Computed values

Formula & Symmetry & Case & Theory & Result \\
\hline
InGaAl3P5 & Imm2 & biaxial ε∥ = +2.4%, (010) plane & PBEsol & electron effective mass 0.36 electron masses \\
HfZr2N3 & P-6m2 & - & r2SCAN & density of states within about 0.4 eV of the Fermi level 0.240 states/eV per atom \\
Mo2SSe2Te & P3m1 & P3m1 order with 23% unlike pairs & PBE+D3(BJ) & volume 20.0 Å³ per atom \\
Sr2BiNbO6 & P4/mmm & - & PBEsol & density of states within about 0.2 eV of the Fermi level 0.127 states/eV per atom \\
indium(II) sulfide & - & isolated sheet, +2.4% uniaxial strain along the shortest lattice vector, other dimensions fixed & PBEsol & electron affinity 4.66 eV \\
Mg5ZnO6 & C2/m & +1.5% shear strain between [001] and [010] & HSE06@PBE & theoretical smallest direct gap 5.750 eV \\
Ni2PBr & R3m & on the lattice of Cu2PBr & PBE & magnetic moment 0.19 μB per atom \\
CdNi2O4 & Fd-3m & spins ferromagnetic & WC & magnetic moment 0.28 μB per atom \\